Within DFT (r2SCAN), a Si vacancy with N in place of C beside it near the interface of SiO2 on the polar faces of 4H-SiC (3.2 Å into the 4H-SiC from interface 1, the Si face, (0001), of 4H-SiC against SiO2) (remark: one site in one model; shallow levels aren't counted; a broken-symmetry spin state) is found to have an equilibrium defect charge at E_F − E_V = 0, referenced to the 4H-SiC valence band of 0.00 e and a stable charge state at the CBM of 4H-SiC of -3 e.